First-principles data

PBE+D3(BJ) gives ordered Mg0.5Zn0.25Hg0.25Se0.25Te0.75 [Pm] a calculated bandgap energy of 0.56 eV. HSE06 hybrid DFT gives the (0001) surface of β-MoSi2 (8.8 Å thick film) a calculated bandgap energy of 0.00 eV. HSE06 hybrid DFT predicts that a sheet of GeSb2Te4 [R3m] (2 layers) (remark: doubtful: the gap is so narrow that the bands may be crossed or inverted) has a calculated bandgap energy of 0.10 eV. PBE0 predicts that InScZnO4 [R3m] has a calculated bandgap energy of 4.21 eV.